[PET-OMAD-S (machine-learned potential)] ordered In₀.₅Al₀.₅N(11-20) surface [P3m1, #156], 8.2 Å film: surface energy γ = 1.48 J/m2
[PET-OMat-S (machine-learned potential)] CoNi2Si6 [Immm], (100) surface, 7.6 Å film: surface energy γ = 1.38 J/m2
[DFT (PBE)] tantalum disilicide(100) surface [I4/mmm, #139], 9.8 Å film: surface energy γ = 2.46 J/m2
[EAM (force field)] fcc nickel(111) surface, 16.0 Å film: surface energy γ = 1.44 J/m2; vs experimental value: Ni (Fm-3m): mean surface energy 1.73 J/m²
[r2SCAN meta-GGA] 4H-silver(0001) surface [P6₃/mmc, #194], 7.0 Å film: surface energy γ = 0.94 J/m2; vs experimental value: Ag (Fm-3m): mean surface energy 1.14 J/m²
[PET-MAD-S 1.6 (machine-learned potential)] MgCd3O4 [Amm2], (010) surface, 12.9 Å film: surface energy γ = 0.90 J/m2
[DFT (PBEsol)] palladium monosilicide(001) surface [P2₁3, #198], 4.9 Å film (remark: doubtful: it includes the strain energy of another functional's geometry): surface energy γ = 0.84 J/m2
[DFT (PBEsol)] CoCuSi₄(11-20) surface [R-3m, #166], 7.8 Å film (remark: doubtful: it includes the strain energy of another functional's geometry): surface energy γ = 1.45 J/m2
[PET-OMAD-S (machine-learned potential)] AlBN₂(11-20) surface [P3m1, #156], 5.7 Å film: surface energy γ = 0.79 J/m2
[PET-OMat-S (machine-learned potential)] Sr-122(101) surface [I4/mmm, #139], 11.1 Å film: surface energy γ = 0.91 J/m2
[DFT-LDA] B4 magnesium sulfide(10-10) surface, 7.0 Å film: surface energy γ = 0.65 J/m2
[DFT (PBEsol)] ytterbium telluride(001) surface [Fm-3m, #225], 12.5 Å film: surface energy γ = 0.45 J/m2
[DFT (PBEsol)] ZrVC₂(110) surface [P4/mmm, #123], 6.7 Å film: surface energy γ = 1.26 J/m2
[PET-MAD-S 1.6 (machine-learned potential)] ordered Ge₀.₅Si₀.₅P(010) surface [Cm, #8], 3.5 Å film: surface energy γ = 0.48 J/m2
[r2SCAN meta-GGA] MoSi(001) surface [P2₁3, #198], 7.3 Å film (remark: doubtful: it includes the strain energy of another functional's geometry): surface energy γ = 2.26 J/m2
[PET-MAD-S 1.6 (machine-learned potential)] orthorhombic CsPbBr3 [Pnma], (010) surface, 6.8 Å film: surface energy γ = 0.21 J/m2
[DFT-LDA] rock salt nickel oxide(110) surface, 4.3 Å film (remark: doubtful): surface energy γ = 1.18 J/m2
[DFT (PBE)] iron tetraboride(010) surface [Pnnm, #58], 5.3 Å film (remark: doubtful: it includes the strain energy of another functional's geometry): surface energy γ = 3.66 J/m2
[PET-OMAD-S (machine-learned potential)] LiAuSn₂(10-10) surface [P-3m1, #164], 14.9 Å film: surface energy γ = 0.65 J/m2
[WC] YAl2Si2 [P-3m1], (11-20) surface, 10.4 Å film (remark: doubtful: it includes the strain energy of another functional's geometry): surface energy γ = 1.20 J/m2
[MEAM (force field)] PdNi₅(100) surface [C2/m, #12], 3.8 Å film: surface energy γ = 1.85 J/m2
[PW91] RbC8 [P6/mmm], (10-10) surface, 4.3 Å film (remark: doubtful: it includes the strain energy of another functional's geometry): surface energy γ = 2.75 J/m2
[PET-MAD-S 1.6 (machine-learned potential)] Ru2GaP [P21], (100) surface, 9.5 Å film: surface energy γ = 2.22 J/m2
[DFT (PBE)] In₅GaAs₆(010) surface [Cm, #8], 13.0 Å film: surface energy γ = 0.46 J/m2